Simulation summary

PBEsol (partly with r2SCAN force constants) + T-matrix run on 4H-SiC [P63mc], Pd on C's site, 4H polytype, hexagonal (h) C site, neutral (remark: not checked against measurements; from a small supercell, whose images affect the defect strongly) finished: first (lowest) phonon-scattering resonance frequency, from phase shifts, whether sharp or broad = 3.1 THz